Simulation summary

Ca2CuAl3 (space group P6_3/mmc, no. 194) by r2SCAN -> lattice parameter a 5.619 Å, c 8.773 Å, density ρ 3.111 g/cm³, mean nearest-neighbor separation 2.871 Å, minimum interatomic distance 2.712 Å
ScYAsBi (space group R3m) by r2SCAN -> lattice parameter a 4.150 Å, c 20.71 Å, density ρ 6.737 g/cm³, mean nearest-neighbor separation 2.878 Å, average distance from Bi to its 6 nearest neighbors 3.056 Å
δ-AuSn (space group P6_3/mmc, no. 194), titanium substitutional on tin (Ti_Sn), 6.25% Ti doping by r2SCAN -> lattice parameter a 4.336 Å, c 5.603 Å, relative change in volume per atom -1.026 %
MnCoS2 (space group P-4m2, no. 115) by r2SCAN+D3(BJ) -> lattice parameter a 3.565 Å, c 5.012 Å, density ρ 4.641 g/cm³, mean nearest-neighbor separation 2.160 Å, mean interlayer distance 5.012 Å
TaNb2VC2 (space group P3m1, no. 156) by r2SCAN -> lattice parameter a 3.080 Å, c 9.685 Å, density ρ 9.219 g/cm³, mean nearest-neighbor separation 2.144 Å, minimum interatomic distance 2.067 Å
SrHOI (space group C2/m, no. 12) by HSE06 -> lattice parameter a 12.24 Å, lattice parameter b 4.401 Å, c 7.644 Å, lattice parameter β (conventional cell) 109.0 deg
gadolinium pyrosilicate (Gd2Si2O7) (space group C2/m, no. 12) by PBEsol -> lattice parameter a 6.947 Å, lattice parameter b 9.084 Å, c 4.750 Å
Ag2BiInS4 (space group Pmn2_1, no. 31) by r2SCAN -> lattice parameter a 9.188 Å, lattice parameter b 6.858 Å, c 6.538 Å
Ta3V2CN4 (space group P-6m2) by r2SCAN -> lattice parameter a 2.893 Å, c 13.90 Å
zircon-type yttrium orthovanadate by r2SCAN -> lattice parameter a 7.130 Å, c 6.296 Å; vs expt.: a = 7.119, c = 6.293 Å (zircon type, X-ray diffraction)
TiCu2Al (space group P63/mmc) by r2SCAN -> lattice parameter a 4.107 Å, c 7.587 Å
IrCo4Pt (space group P-3m1, no. 164) by PBEsol -> lattice parameter a 2.605 Å, c 12.38 Å, density ρ 14.21 g/cm³, mean nearest-neighbor separation 2.474 Å, minimum interatomic distance 2.409 Å